formula, space group, theory, average volume of thallium atoms by Bader partitioning [Å³], average volume of thulium atoms by Bader partitioning [Å³], average volume of cadmium atoms by Bader partitioning [Å³], average volume of chlorine atoms by Bader partitioning [Å³]
TlTmCdCl6, P-31c, r²SCAN+rVV10, 32.6, 13.8, 15.9, 33.2